TaRh2Cu (P4/mmm, tetragonal) | DFT (r2SCAN) | unscreened intraband plasma energy: 3.40 eV | minimum unscreened plasma energy over polarizations: 3.15 eV | energy of the lowest plasmon mode: 14.20 eV | solar absorptance of an opaque sample: 42 % | T_vis of a 10 nm film: 10 % | energy width ΔE of the hyperbolic window: 0.00 eV
heideite (FeTi2S4) | DFT (r2SCAN) | Drude plasma frequency: 2.10 eV | rms Fermi velocity ⟨v_F²⟩^(1/2): 2.70 ×10⁵ m/s | resistivity–mean free path product (ρλ): 32.5 ×10⁻¹⁶ Ω m² | lowest Drude plasma frequency: 1.55 eV | highest plasma frequency ωp in any direction: 2.44 eV | ρλ product along the best axis: 25.3 ×10⁻¹⁶ Ω m²
CaCu3Al2 (Cmcm, orthorhombic) | DFT (r2SCAN) | Re εr at 633 nm wavelength: -8.6 | imaginary part of the dielectric function at 633 nm: 19
La8RhIrPt2 (P2/m, monoclinic) | DFT (r2SCAN) | total DOS at the Fermi energy calculated with SOC: 0.76 per eV per atom | cohesive energy per atom with spin-orbit coupling (SOC): 5.11 eV atom⁻¹
Pr5Si2O8(SeO3)3F (P-1, triclinic) | DFT (r2SCAN) (remark: 4f levels left out) | energy above the hull (EAH): 0.0 meV/atom | D_calc: 5.43 g/cc
ordered Hg0.25Cd0.75Se (Pmn21, orthorhombic) | r2SCAN+rVV10 | energy offset between the first and second valence bands: 0.00 eV
NaAgMnBr4 (Imma, orthorhombic) | r2SCAN+U+rVV10 shifted to the HSE06 gap | refractive index along the a axis at 589 nm: 1.93 | real part of the refractive index for E ∥ b at 589 nm: 1.91 | index of refraction for c-polarized light (589 nm): 1.92
Cu(PF6)F (Imma, orthorhombic) | r2SCAN+U | average volume per atom: 12.9 A^3/atom
CeGa (Cmcm, orthorhombic) | DFT (r2SCAN) | absorptive part of the interband relative permittivity at 0.5 eV: 30 | absorptive part of the interband relative permittivity at 0.75 eV: 28 | absorptive part of the interband relative permittivity at 1 eV: 32 | absorptive part of the interband relative permittivity at 1.25 eV: 28 | absorptive part of the interband relative permittivity at 1.5 eV: 24 | absorptive part of the interband relative permittivity at 2 eV: 19
Ca2SnIrO6 (P21/c, monoclinic) | DFT (r2SCAN) | K0: 177 GPa
FrZnSbTe3 (Cmcm, orthorhombic) | r2SCAN+rVV10 | Drude plasma frequency: 0.57 eV | rms Fermi velocity ⟨v_F²⟩^(1/2): 4.29 ×10⁵ m/s | resistivity–mean free path product (ρλ): 733 ×10⁻¹⁶ Ω m² | lowest Drude plasma frequency: 0.14 eV | highest plasma frequency ωp in any direction: 0.94 eV | ρλ product along the best axis: 287 ×10⁻¹⁶ Ω m²
Ti6Au2ON (Fm-3m), 197Au Mössbauer spectrum | DFT (r2SCAN) | quadrupole splitting (QS) at the Au site: 0.00 mm/s
Sc3Ni2Ag (P4/mmm) | DFT (r2SCAN) | CIE 1976 lightness: 65 | a* value: 3 | b* (CIELAB color): -1 | chroma (C*ab): 4
francium chloride (Pm-3m, cubic) | r2SCAN+rVV10 shifted to the HSE06 gap | direct optical absorption onset E_onset at 10 μm⁻¹: 6.84 eV | absorption coefficient at 589 nm from direct transitions: 0.00 per μm | theoretical maximum power conversion efficiency of a 0.5 μm thick solar cell from direct absorption: 0.0 %
BaLaAuS3 (Pnma, orthorhombic) | r2SCAN+rVV10 | energy offset between the first and second valence bands: 0.02 eV
BaHfSe3 (Cmcm, orthorhombic) | r2SCAN+rVV10 | computed Eg^dir: 0.81 eV | bandgap calculated with spin–orbit coupling (SOC): 0.59 eV